First-principles data

With r2SCAN on HSE06 geometries, we obtain for Li on Al's site next to O on N's site in wurtzite AlN (P63mc) (charge 0, spin 1/2, about Cs symmetry) a net spin on all the Al atoms of 0.00 electrons, a net spin on all the Li atoms of 0.02 electrons, a net spin on all the N atoms of 0.98 electrons and a net spin on all the O atoms of 0.00 electrons. With r2SCAN on HSE06 geometries, we obtain for Hf on Al's site next to Zn on Al's site in α-Al2O3 (R-3c) (charge -1, spin 1/2, about C1 symmetry) a net spin on all the Al atoms of 0.04 electrons, a net spin on all the Hf atoms of 0.65 electrons, a net spin on all the O atoms of 0.30 electrons and a net spin on all the Zn atoms of 0.01 electrons.